| Crystal | Symmetry | Case | Functional | Remark | Result |
|---|---|---|---|---|---|
| monoclinic Ba3Zn2As4(010) surface | C2/m | d_slab = 9.0 Å | PBE+D3(BJ) | - | CBM depth below vacuum 2.92 eV |
| double perovskite Ba2CaOsO6 | - | Cs_Ba defect, substitution level 1/8 | DFT-PBE | not the ground state | net magnetic moment of the simulation cell (spin only) 5.938 μ_B; largest local spin magnetic moment μ_spin 0.862 μ_B |
| hexagonal BaBe3O4 | P-62c | Cl_O defect (5-fold site), substitution level 1/32 | DFT (r2SCAN) | - | net magnetic moment of the simulation cell (spin only) 1 μ_B; largest local spin magnetic moment μ_spin 0.036 μ_B |
| rhombohedral MnSbS3 | R-3 | neutral Va_S defect, 30-atom simulation cell, with respect to the elemental phases | DFT-PBEsol | doubtful: it includes the strain energy of another functional's geometry | formation energy 1.19 eV |